Crystal & Space group & Method & Remark & net magnetic moment μ [μB/atom] \\
\hline
CoO$_{6}$Ta$_{2}$ & No. 136 & HSE & in its own antiferromagnetic order & 0.00 \\
YbPO4 & I41/amd & revPBE & - & 0.17 \\
BTi & No. 62 & r²SCAN+rVV10 & - & 0.00 \\
BaMn$_{2}$P$_{2}$ & No. 139 & r²SCAN & in its own antiferromagnetic order & 0.00 \\
delafossite CrCuO$_{2}$ & - & LAK & - & 0.75 \\
La5Si3 & I4/mcm & PBE0 & - & 0.00 \\
La$_{3}$Ni & No. 62 & r²SCANh & - & 0.26 \\
La$_{3}$S$_{4}$ & No. 220 & RPBE & - & 0.00 \\